Calculations on the (110) surface of GdPtSi [I41md] (7.2 Å film) with DFT (PBEsol) yield a surface formation energy of 1.43 J m-2.